Compound; Space group; Case; Method; Remark; Result
monoclinic hafnia; -; aluminum-niobium pair (Al_Hf–Nb_Hf), charge -1, spin 1/2, about C1 symmetry, nucleus: O with 1 Nb at 2.03 Å and 2 Hf at 2.08 to 2.10 Å, 2.03 Å from the atom with the most spin; HSE06; -; "isotropic ¹⁷O HFCC 2.52 MHz; electron–nuclear dipolar coupling constant T for ¹⁷O (A∥ = A_iso + 2T) -4.47 MHz; ¹⁷O quadrupolar coupling constant CQ 2.61 MHz; quadrupolar asymmetry parameter ηQ 0.82; ∫(ρ↑ − ρ↓) dV over the atom's Voronoi cell 0.035 electrons; Np↑ − Np↓ in the atom's PAW sphere 0.008 electrons"
α-quartz silicon dioxide; P3221, trigonal; sulfur-hydrogen pair (S_O–H_i), charge 0, spin 1/2, about C1 symmetry, nucleus: O with 2 Si at 1.61 Å, 2.55 Å from the atom with the most spin; r²SCAN on HSE06 geometries; "this charge is never the stable one; in a test radical the isotropic part was over 25% off the all-electron value"; "isotropic ¹⁷O HFCC -19.6 MHz; electron–nuclear dipolar coupling constant T for ¹⁷O (A∥ = A_iso + 2T) -2.65 MHz"
sapphire (aluminum oxide); -; hafnium-vacancy pair (Hf_Al–V_Al), charge 0, spin 1, about C1 symmetry, nucleus: O with 4 Al at 1.85 to 2.10 Å, 5.55 Å from the atom with the most spin; r²SCAN on HSE06 geometries; in a test radical the isotropic part was over 25% off the all-electron value; "isotropic ¹⁷O HFCC -20.0 MHz; electron–nuclear dipolar coupling constant T for ¹⁷O (A∥ = A_iso + 2T) -12.8 MHz"
monoclinic zirconium dioxide; -; niobium-fluorine pair (Nb_Zr–F_i), charge -2, spin 1, about C1 symmetry, nucleus: O with 3 Zr at 2.14 to 2.22 Å and 1 Nb at 2.22 Å, 2.22 Å from the atom with the most spin; PBEsol on HSE06 geometries; -; "isotropic ¹⁷O HFCC 2.07 MHz; electron–nuclear dipolar coupling constant T for ¹⁷O (A∥ = A_iso + 2T) 1.50 MHz; ¹⁷O quadrupolar coupling constant CQ -0.79 MHz; ∫(ρ↑ − ρ↓) dV over the atom's Voronoi cell 0.060 electrons"
C-type yttria; -; germanium-hydrogen pair (Ge_Y–H_i), charge +1, spin 1/2, on the Y site with 6 O at a mean 2.28 Å, about C1 symmetry, nucleus: O with 1 Ge at 1.82 Å and 3 Y at 2.32 to 2.47 Å, 1.82 Å from the atom with the most spin; PBEsol on HSE06 geometries; this charge is never the stable one; "isotropic ¹⁷O HFCC -39.0 MHz; electron–nuclear dipolar coupling constant T for ¹⁷O (A∥ = A_iso + 2T) -13.5 MHz; ¹⁷O quadrupolar coupling constant CQ -4.48 MHz; ∫(ρ↑ − ρ↓) dV over the atom's Voronoi cell 0.085 electrons"
HfZrO4 (HZO); Pc, monoclinic; tantalum-yttrium pair (Ta_Hf–Y_Hf), polar orthorhombic phase, Hf and Zr in alternate (001) planes, charge +1, spin 1/2, about C1 symmetry, nucleus: O with 2 Hf at 2.06 to 2.11 Å and 1 Zr at 2.18 Å, 2.71 Å from the atom with the most spin; HSE06; a lower, rearranged state exists; "isotropic ¹⁷O HFCC -6.39 MHz; electron–nuclear dipolar coupling constant T for ¹⁷O (A∥ = A_iso + 2T) -7.33 MHz; ¹⁷O quadrupolar coupling constant CQ 0.93 MHz; quadrupolar asymmetry parameter ηQ 0.71; ∫(ρ↑ − ρ↓) dV over the atom's Voronoi cell 0.041 electrons; s contribution to the site's PAW-sphere spin magnetisation 0.001 electrons"
beta-Ga2O3; C2/m; Li on Ga's site next to Sn on Ga's site, charge 0, spin 1/2, on the Ga site with 6 O at a mean 2.00 Å and the Ga site with 6 O at a mean 2.00 Å, about C1 symmetry, nucleus: O with 3 Ga at 1.84 to 1.96 Å, 2.98 Å from the atom with the most spin; r²SCAN on HSE06 geometries; in a test radical the isotropic part was over 25% off the all-electron value; "isotropic ¹⁷O HFCC -8.65 MHz; electron–nuclear dipolar coupling constant T for ¹⁷O (A∥ = A_iso + 2T) -7.39 MHz"
rutile germania; P42/mnm, tetragonal; aluminum-aluminum pair (Al_Ge–Al_Ge), charge -1, spin 1/2, about Cs symmetry, nucleus: O with 2 Ge at 1.85 to 1.87 Å and 1 Al at 1.91 Å, 2.67 Å from the atom with the most spin, mean of 2 alike; r²SCAN on HSE06 geometries; in a test radical the isotropic part was over 25% off the all-electron value; "isotropic ¹⁷O HFCC -6.02 MHz; electron–nuclear dipolar coupling constant T for ¹⁷O (A∥ = A_iso + 2T) -6.43 MHz"